MACE-MPA-0 (machine-learned potential) run on orthorhombic Al4PAs3 in No. 38 finished: volume = 22.7 Å³/atom
EAM (force field) run on cubic TiPt2Al in No. 225 finished: volume = 16.3 Å³/atom